Formula & Space group & Method & Surface energy for the energetically favored orientation and termination [J/m^2] \\
\hline
Ba$_{4}$Ir$_{11}$Rh$_{12}$Tb$_{8}$ & P2/m & r²SCAN & 0.27 \\